Simulation summary

| formula | space group | case | method | remark | result | experimental value |
|---|---|---|---|---|---|---|
| WRhNi2 | I4/mmm | - | PET-OMat-S (machine-learned potential) | - | softest optical mode frequency at q = 0 (negative if unstable) 135.0 1/cm | - |
| Mg2In2S3Te2 | P-3m1 | - | rev-vdW-DF2 | - | softest optical mode frequency at q = 0 (negative if unstable) 19.99 1/cm | - |
| InB3P4 | P-4m2 | - | GFN1-xTB (tight binding) | - | softest optical mode frequency at q = 0 (negative if unstable) -82.43 1/cm | - |
| NiNb4 | C2/m | - | MACE-MPA-0 (machine-learned potential) | - | softest optical mode frequency at q = 0 (negative if unstable) 78.34 1/cm | - |
| ε-FeSi | P2_13 | pressurized to 8 GPa | r2SCAN | - | softest optical mode frequency at q = 0 (negative if unstable) 240.3 1/cm | - |
| C54H58Ge2 | P-1 | - | rVV10 | - | softest optical mode frequency at q = 0 (negative if unstable) 12.52 1/cm | - |
| BaSrTi2O6 | P4mm | -0.8% biaxial strain in the (001) plane | PBEsol | - | softest optical mode frequency at q = 0 (negative if unstable) 89.29 1/cm; orientationally averaged electronic relative permittivity ε_r,∞ 6.181; directionally averaged long-wavelength refractive index 2.486; birefringence Δn (n_e − n_o) -0.116 | Ba0.5Sr0.5TiO3 (alloy, Pm-3m): electronic permittivity 5.37 (298 K, square of refractive index, film deposited at 0% OMR, refractive index squared), refractive index 2.37 (film, at 600 nm, 298 K) |
| Zn3Se2Te | I-4m2 | - | PET-MAD-S 1.6 (machine-learned potential) | - | softest optical mode frequency at q = 0 (negative if unstable) 61.66 1/cm | - |
| CuCAsS | R3m | - | AM05 | - | softest optical mode frequency at q = 0 (negative if unstable) -57.02 1/cm | - |
| CrFe2Al | F-43m | - | SevenNet-0 (machine-learned potential) | - | softest optical mode frequency at q = 0 (negative if unstable) 84.72 1/cm | - |
| Ba2NiCu3Si2 | P3m1 | - | MACE-MPA-0 (machine-learned potential) | - | softest optical mode frequency at q = 0 (negative if unstable) 31.43 1/cm | - |
| HfCuIr2Co2Al2 | P-4m2 | - | MACE-MPA-0 (machine-learned potential) | - | softest optical mode frequency at q = 0 (negative if unstable) 84.77 1/cm | - |
| NbIrCu4 | F-43m | - | PBEsol | - | softest optical mode frequency at q = 0 (negative if unstable) 96.25 1/cm | - |
| Ni3ZnAg2Cu9 | Cm | - | PET-OMat-S (machine-learned potential) | - | softest optical mode frequency at q = 0 (negative if unstable) 56.61 1/cm | - |
| C38H40Cl6N6O2S2 | P-1 | pressurized to 1 GPa | rVV10 | - | softest optical mode frequency at q = 0 (negative if unstable) 32.05 1/cm | - |
| MnAg3 | Pm-3m | - | SevenNet-l3i5 (machine-learned potential) | not the ground state | softest optical mode frequency at q = 0 (negative if unstable) 89.38 1/cm | - |
| Y2CrAlO6 | P4/mmm | - | CHGNet 0.3.0 (machine-learned potential) | not the ground state | softest optical mode frequency at q = 0 (negative if unstable) -296.0 1/cm | - |
| LaAg3Sb2 | P-3m1 | - | PBEsol | - | softest optical mode frequency at q = 0 (negative if unstable) 62.20 1/cm | - |
| W8Pt | I4/mmm | - | PBEsol | - | softest optical mode frequency at q = 0 (negative if unstable) 58.35 1/cm | - |
| HgMg7S6Se2 | P3m1 | - | PET-OMat-S (machine-learned potential) | - | softest optical mode frequency at q = 0 (negative if unstable) 22.07 1/cm | - |
| WGa8 | I4/mmm | - | PBEsol | - | softest optical mode frequency at q = 0 (negative if unstable) -46.08 1/cm | - |
| BaZn2O3 | Immm | - | PBEsol | - | softest optical mode frequency at q = 0 (negative if unstable) 85.67 1/cm; orientationally averaged electronic relative permittivity ε_r,∞ 4.862; directionally averaged long-wavelength refractive index 2.205 | - |
| PPbF7 | P-1 | - | rVV10 | - | softest optical mode frequency at q = 0 (negative if unstable) 38.87 1/cm | - |
| NaLi2MoF6 | R-3 | - | SevenNet-l3i5 (machine-learned potential) | - | softest optical mode frequency at q = 0 (negative if unstable) 102.6 1/cm | - |